DFT results

NiAu (R-3m, no. 166) by GGA-PBE → N(E) within ~0.2 eV of E$_F$ 1.272 states/eV per atom, Fermi velocity averaged over the Fermi surface 2.913 10⁵ m/s, spin polarization near the Fermi level -67.47 %, maximum local spin moment 0.468 μ_B
ordered W$_{0.75}$Mo$_{0.25}$ (010) (Cmmm, no. 65), 4.5 Å thick film by GGA-PBE → N(E) within ~0.2 eV of E$_F$ 0.990 states/eV per atom
Fe$_3$Co$_3$NiPd$_2$ (10-10) (P31m, no. 157), 15.4 Å thick film by GGA-PBEsol (remark: doubtful) → N(E) within ~0.2 eV of E$_F$ 1.133 states/eV per atom, maximum local spin moment 2.903 μ_B
hcp Tc (P63/mmc), (10-10) surface, 9.4 Å film by r²SCAN → N(E) within ~0.2 eV of E$_F$ 1.024 states/eV per atom
HfTaNbC3 (Imm2), (010) surface, 4.5 Å film by WC → N(E) within ~0.2 eV of E$_F$ 0.392 states/eV per atom
6R-tantalum disulfide (R3m, no. 160), ultrathin sheet, layer count 4 by PBE+D3(BJ) → N(E) within ~0.2 eV of E$_F$ 0.574 states/eV per atom
BaSrRuO$_4$ (100) (I4mm, no. 107), 5.8 Å thick film by PW91 → N(E) within ~0.2 eV of E$_F$ 1.016 states/eV per atom
V$_3$B$_2$ (100) (P4/mbm, no. 127), 8.5 Å thick film by GGA-PBEsol → N(E) within ~0.2 eV of E$_F$ 0.702 states/eV per atom
CoPtAl2 (P21), (001) surface, 9.4 Å film by GGA-PBEsol → N(E) within ~0.2 eV of E$_F$ 0.642 states/eV per atom, maximum local spin moment 0.000 μ_B
ordered NiGa$_{0.5}$Al$_{0.5}$ (Fm-3m, no. 225) by GGA-PBEsol → N(E) within ~0.2 eV of E$_F$ 0.419 states/eV per atom, Fermi velocity averaged over the Fermi surface 7.225 10⁵ m/s
CaSi2, (11-20) film, about 10 Å thick by GGA-PBE → N(E) within ~0.2 eV of E$_F$ 0.265 states/eV per atom
TiVCo$_2$Si$_2$ (010) (P2$_1$/m, no. 11), 5.4 Å thick film by GGA-PBE → N(E) within ~0.2 eV of E$_F$ 1.188 states/eV per atom
SiC (Pmma), (100) surface, 4.5 Å film by GGA-PBEsol → N(E) within ~0.2 eV of E$_F$ 0.474 states/eV per atom
Sb, (10-11) film, about 11 Å thick, with In for the outermost Sb by GGA-PBEsol (remark: doubtful: a label or description may not fit the structure that was computed) → N(E) within ~0.2 eV of E$_F$ 0.322 states/eV per atom
dhcp cobalt (0001), 14.1 Å thick film by GGA-PBE → N(E) within ~0.2 eV of E$_F$ 0.900 states/eV per atom, spin polarization near the Fermi level -66.01 %, maximum local spin moment 1.712 μ_B
silver, (001)-oriented film, ~10 Å thick by GGA-PBE → N(E) within ~0.2 eV of E$_F$ 0.263 states/eV per atom
vanadium disilicide, (0001)-oriented film, roughly 8 Å in thickness, outermost V sites occupied by Nb by PW91 → N(E) within ~0.2 eV of E$_F$ 0.763 states/eV per atom
NbWS$_2$Se$_2$ (Cm, no. 8), ultrathin sheet, layer count 1 by PBE+D3(BJ) → N(E) within ~0.2 eV of E$_F$ 0.536 states/eV per atom
TiPdSi$_2$ (Pmn2$_1$, no. 31) by PBE+rVV10L → N(E) within ~0.2 eV of E$_F$ 0.410 states/eV per atom
WMoC (P21212), (010) surface, 7.8 Å film by vdW-DF-cx → N(E) within ~0.2 eV of E$_F$ 0.668 states/eV per atom
SnHfGe2 (R3m), (11-20) surface, 4.3 Å film by DFT-LDA (remark: doubtful: the cells may differ in a second way, such as a distortion that only some of them made, so their differences needn't come from the stated change) → N(E) within ~0.2 eV of E$_F$ 0.548 states/eV per atom
Hf$_3$Si$_2$ (100) (P4/mbm, no. 127), 14.0 Å thick film by GGA-PBEsol → N(E) within ~0.2 eV of E$_F$ 0.819 states/eV per atom
W$_2$Ta (10-10) (P-3m1, no. 164), 3.9 Å thick film by GGA-PBE → N(E) within ~0.2 eV of E$_F$ 1.217 states/eV per atom
titanium monosilicide (Cmmm, no. 65) by GGA-PBEsol → N(E) within ~0.2 eV of E$_F$ 0.548 states/eV per atom
Cr$_2$In (110) (I4/mmm, no. 139), 4.3 Å thick film by GGA-PBEsol → N(E) within ~0.2 eV of E$_F$ 1.023 states/eV per atom
C54 titanium disilicide (001), 6.4 Å thick film by r²SCAN → N(E) within ~0.2 eV of E$_F$ 0.793 states/eV per atom
ZrTaS$_4$ (P2/m, no. 10) by DFT-LDA → N(E) within ~0.2 eV of E$_F$ 0.346 states/eV per atom
ZrVP (001) (Pnma, no. 62), 3.9 Å thick film by GGA-PBEsol → N(E) within ~0.2 eV of E$_F$ 1.063 states/eV per atom
GaSnTe$_2$ (110) (P4/mmm, no. 123), 9.1 Å thick film by rev-vdW-DF2 → N(E) within ~0.2 eV of E$_F$ 0.406 states/eV per atom
C54 titanium digermanide (010) (Fddd, no. 70), 6.4 Å thick film by DFT-LDA → N(E) within ~0.2 eV of E$_F$ 0.521 states/eV per atom
Cu$_3$Ni (Pm-3m, no. 221) by BLYP → N(E) within ~0.2 eV of E$_F$ 0.497 states/eV per atom
NbW2MoSi8 (Cmmm), (010) surface, 11.9 Å film by GGA-PBEsol → N(E) within ~0.2 eV of E$_F$ 0.452 states/eV per atom